With HISS, we obtain for C on Si's site near the interface of nitrided SiO2 on the polar faces of 4H-SiC (0.9 Å into the amorphous SiO2 from interface 2, the C face, (000-1), of 4H-SiC against nitrided SiO2, at a site bonded to 1 C + 3 O) (remark: one site in one model; one charge is only metastable; includes a wider rearrangement of the stack; its depth differs with its charge; the same calculation in HSE06 missed its lab check) a thermodynamic transition level ε(+1/0) relative to the 4H-SiC valence band maximum of -0.01 eV, a thermodynamic transition level ε(0/-1) relative to the 4H-SiC valence band maximum of 4.61 eV and a thermodynamic transition level ε(0/-2) relative to the 4H-SiC valence band maximum of 3.88 eV.